Task: estimate the SG4 result for In5Ga2Sb7 [R3m, rhombohedral] (remark: without LO-TO splitting).
Answer: top zone-centre optical mode 203 cm^-1

Task: estimate the PET-OMat-S (machine-learned potential) result for Zr4CoSe8 [C2/m, monoclinic] (remark: without LO-TO splitting).
Answer: top zone-centre optical mode 256 cm^-1

Task: estimate the LAK result for MoReS4 [P-6m2] (on the lattice of MoReSe4).
Answer: average DOS within approximately ±0.2 eV of the Fermi level 0.402 states/eV per atom

Task: estimate the optPBE-vdW result for In4P2AsSb [P3m1, trigonal].
Answer: frequency of the lowest Γ-point optical mode (negative values denote imaginary frequencies) 26.93 cm^-1

Q: What does PBEsol give for Be8ZrTa3 [Fmmm, orthorhombic]?
A: The frequency of the lowest Γ-point optical mode (negative values denote imaginary frequencies) is -32.98 cm^-1.

Q: What does r2SCAN give for Bi3SbTe6 [R-3m, rhombohedral] (R-3m order with 17% unlike pairs) (remark: doubtful: it includes the strain energy of another functional's geometry)?
A: The energy difference ΔE with respect to the R3m ordered configuration is -0.047 meV/atom.

Task: estimate the GFN1-xTB (tight binding) result for PtNb2S6 [C2/m, monoclinic] (at 2 GPa) (remark: doubtful: it relaxed to a cell whose proportions differ from the given one's by over 8%).
Answer: average DOS within approximately ±0.2 eV of the Fermi level 0.315 states/eV per atom

Q: What does r2SCAN give for ScMo2AlIn3 [Cmmm] (Cmmm order with 50% unlike pairs)?
A: The E_form is -0.1 eV/atom.